First-principles data

| Crystal | System | Theory | Remark | Result |
|---|---|---|---|---|
| c-silicon | C–O defect pair (C_i–O_i), charge +1, Cs symmetry, local vibrational mode: the 3rd highest of 4 | PBEsol at r2SCAN's lattice | - | harmonic mode frequency ω (64-site supercell, Brillouin zone sampled at one point) 718 cm⁻¹ |
| α-quartz silica | Al–C defect pair (Al_Si–C_Si), charge -1, C1 symmetry, local vibrational mode: the 2nd highest of 5, in a phonon gap | r2SCAN | its lab check passed, but had no case like this | harmonic vibrational wavenumber 972 cm⁻¹; ω_harm (¹²C → ¹³C at the defect's C) 968 cm⁻¹; ¹⁸O-labelled mode wavenumber in the harmonic approximation (label replacing one ¹⁶O at 1.43 Å from the C of the defect) 963 cm⁻¹ |